K4SrCl6 in R-3c | r2SCAN+rVV10 | Cl quadrupolar coupling constant C_Q (absolute value): 1.85 MHz | Cl NQR frequency ν_NQR (highest line): 0.989 MHz
CuLaTeS in No. 14 | DFT-r2SCAN | electron DOS effective mass: 0.63 m₀ | effective density of states in the conduction band at 300 K: 1.3e+19 per cm³ | splitting between the lowest and second-lowest conduction bands: 0.92 eV | hole eff. mass: 0.64 m₀ | m_h* (DOS): 0.83 m₀ | hole effective density of states (Nv) at 300 K: 1.9e+19 per cm³
PbPF₇ in No. 2 | r2SCAN+rVV10 | Pb 6s electron count per atom (filled states): 1.9 | band center ε_6s − E_VBM of occupied Pb states: -3.69 eV | Pb 6p electron count per atom (filled states): 0.6 | band center ε_6p − E_VBM of occupied Pb states: -2.99 eV | P 3p electron count per atom (filled states): 0.8 | band center ε_3p − E_VBM of occupied P states: -6.46 eV
ferroelectric RDP (RbH₂PO₄) | DFT-r2SCAN | electron DOS effective mass: 0.50 m₀ | effective density of states in the conduction band at 300 K: 8.9e+18 per cm³ | splitting between the lowest and second-lowest conduction bands: 2.08 eV | hole eff. mass: 12 m₀ | m_h* (DOS): 14 m₀ | hole effective density of states (Nv) at 300 K: 1.3e+21 per cm³
CdHgMg₂Se₄ in No. 121 | GW (G0W0@r2SCAN) | theoretical minimum direct band gap: 2.38 eV | quasiparticle residue at the top of the valence band: 0.77 | renormalisation factor Z at the conduction-band minimum: 0.80 | theoretical fundamental gap including spin–orbit effects: 2.28 eV | theoretical lowest direct bandgap including spin-orbit interaction: 2.28 eV
MgBiCaO₄ in No. 74 | DFT-HSE06 | theoretical fundamental gap including spin–orbit effects: 0.00 eV
Ru₂CaCP in No. 63 | DFT-r2SCAN | stiffness coefficient c44: 51.2 GPa | stiffness coefficient c55: 81.4 GPa | stiffness coefficient c66: 76.6 GPa
AlGaAu₂La in No. 129 | DFT-r2SCAN | absorptive part of the interband relative permittivity at 3 eV: 8.1 | absorptive part of the interband relative permittivity at 5 eV: 8.5